DFT results

Calculations on the gas-phase dissociative ionization e⁻ + Ru(CO)(CNMe) → Ru(CNMe) + CO⁺ + 2 e⁻ (CNMe: methyl isocyanide) with PBE0-D3(BJ)//ωB97X-D3(BJ) (remark: not checked against measurements; a ground state's spin is unsure) yield a thermochemical onset at 0 K of 16.01 eV.

With HSE06, we obtain for a vacancy of O next to interstitial H in InGaZnO4 (space group P2/m) (with its cations ordered, in its lowest form at each charge) (remark: not checked against measurements) a lowest eigenvalue of the elastic dipole tensor in charge state +1, with the Fermi level at the VBM (positive for lattice expansion) of -3.5 eV, an intermediate principal double-force moment of the defect (elastic dipole, positive = expansive), charge +1, Fermi level at the top of the valence band of -0.8 eV and a maximum principal elastic dipole, charge +1, EF − E_VBM = 0 (positive for expansion) of 3.1 eV.

With LAK on r2SCAN geometries, we obtain for an O atom (bonded to 2 Ga and 2 Zn at 1.87 to 2.12 Å) in a-Ga-Zn-O (cation ratio Ga:Zn = 1:1) (undefected host, quenched structure no. 1) (remark: such values missed their lab check; a learned potential made the glass) an electric quadrupole coupling constant C_Q of the O-17 nucleus of -3.29 MHz.

With PBE0-D3(BJ), we obtain for gaseous SiF4(NH3) a dipole moment of the molecule, μ of 6.04 D, a HOMO level of -10.35 eV, a calculated frontier orbital energy gap of 9.42 eV, a vibrational zero-point energy of 137.0 kJ/mol, a S°(298 K) of 340 J/(mol K) and a harmonic IR peak position of the most intense band of 956 cm^-1.

With rev-vdW-DF2//r2SCAN+rVV10, we obtain for GaMe3 adsorbed on hydroxylated hexagonal La2O3(0001), with 10.0 OH per nm² (0.83 intact molecules per nm²) (remark: not checked against measurements; one of several forms of this termination; the surface is metastable, as it has a lower form; a bond of the surface opens) an adsorption energy E_ads (negative = exothermic) of -1.35 eV.

With r2SCAN+rVV10//rev-vdW-DF2, we obtain for SiF3N(CH3)2 on Si-terminated tetragonal WSi2(112) (remark: the same calculation in rev-vdW-DF2 missed its lab check on binding energies) a Gibbs adsorption energy within the harmonic approximation at 200 °C and 10 Pa of 0.40 eV, a Gibbs adsorption energy within the harmonic approximation at 300 °C and 10 Pa of 0.68 eV and a Gibbs adsorption energy within the harmonic approximation at 400 °C and 10 Pa of 0.95 eV.

With B2GP-PLYP-D3(BJ)//ωB97X-D3(BJ), we obtain for the gas-phase dissociative electron attachment e⁻ + SiMe2(iPr) → SiMe2 + iPr⁻ (remark: not checked against measurements) a thermochemical onset at 0 K of 2.72 eV.

With LAK on r2SCAN geometries, we obtain for SiGe (F-43m) with Ga on 1.56% of the Si sites (3.7×10²⁰ cm⁻³) (ordered alloy, periodic array of neutral dopants, at the undoped r2SCAN lattice, no spin-orbit coupling) (remark: not checked against measurements) a v_doped/v_undoped (band velocity at the Fermi surface, supercell folding corrected) of 0.97, a spectral weight retained by the unfolded band at EF of 91 %, a Ga contribution to the band at the Fermi level of 3.3 % and a band weight on replaced host atom (undoped, at FS) of 0.6 %.

Calculations on an F atom (in F3W; bonded to W) of the adsorbed product of the step WF4* → WF3* + F* (earlier: WF6 dissociates at its bond to F, then the fragment gives F to the face) on pristine Mo(110) (at a coverage of 0.89/nm²) with PBEsol ΔSCF on r2SCAN+rVV10 geometries (remark: not checked against measurements; the product may have lower forms) yield a ΔBE(F 1s) vs. F bonded to W in WF6(g) (adsorbate-free surface work function Φ added) of -5.08 eV.

Calculations on an N atom (bonded to 2 H and C, and to Ga of the surface; donating an H bond to N) of intact adsorbed aniline on bare GaN(10-10) (coverage 1.01 per nm²) with PBEsol ΔSCF on r2SCAN+rVV10 geometries (remark: not checked against measurements) yield a ΔBE(N 1s) vs. N bonded to 2 H and C in C6H5NH2(g) of 0.42 eV.

With r²SCAN, we obtain for SnO2 (P42/mnm) with Cl on 1.56% of the O sites (8.6×10²⁰ cm⁻³) (periodic array of neutral dopants, at the undoped r2SCAN lattice, site symmetry mm2) (remark: not checked against measurements; another form is close in energy, and other methods may prefer it) a SOC-induced change in EF − E_CBM (undoped host, rigid-band approximation, same electron concentration) of -0.001 eV.

With LC-ωPBE-D3(BJ)/SMD//B3LYP-D4, we obtain for the aqueous cleavage of the Si-O bond of Si(OH)2-O in the ring Si(OH)2O(Si(OH)2O) (a cluster model of strained SiO2) by water (3 further explicit waters, in pure water, associative path) (remark: this method missed its lab check; in ωB97M-V/SMD it lies below a neighboring minimum, so is no barrier from that side) a G(TS2) − G(separated reactants) for H transfer at 25 °C of 5.6 kJ/mol and a free energy of the third transition state (Si-O bond breaking with hydrogen transfer) with respect to the isolated reactants at 25 °C of 9.3 kJ/mol.

With r2SCAN + Landauer transport, we obtain for nickel incorporated on the aluminum sublattice at the Σ5 (310) symmetric tilt grain boundary about [001] in CsCl-type NiAl (boundary loaded with 3.86 solute atoms per nm²) (remark: this method missed its lab check on pure metals' clean boundaries; may not be converged) a ΔRA relative to the clean boundary of 0.022 fΩ m², a resistance–area product (RA) of 0.597 fΩ m², a ⟨R⟩, average electron reflection probability of 37.4 % and a Landauer conductance per unit cross-sectional area of 0.6265 ×10¹⁵ S/m².

With r²SCAN, we obtain for a free-standing [2-1-10] nanowire (d = 0.43 nm) of TaN (space group P-6m2, hexagonal) (Ta2N2 per period, 4 atoms in total) (remark: magnetic here, unlike the bulk, perhaps spuriously) an average change in bond distances from the unrelaxed bulk cut to the optimized geometry of -7.9 % and a maximum transverse internuclear separation d_max in the wire of 2.6 angstrom.

With optB88-vdW//rev-vdW-DF2, we obtain for rock-salt HfN (remark: not checked against measurements) a heat of formation at 298 K from solid hafnium and N2 gas at 1 bar, with harmonic phonons of -1.871 eV atom⁻¹.

Calculations on Si-doped GaN (P63mc, 2.78% of Ga sites substituted, 1.2×10²¹ cm⁻³) (without spin-orbit coupling, periodic arrangement of neutral dopant atoms, undoped bulk r2SCAN cell dimensions) with HSE06 on r2SCAN geometries (remark: not checked against measurements) yield a v_doped/v_undoped (band velocity at the Fermi surface, supercell folding corrected) of 1.01, a spectral weight retained by the unfolded band at EF of 98 %, a Si contribution to the band at the Fermi level of 0.8 % and a band weight on replaced host atom (undoped, at FS) of 1.0 %.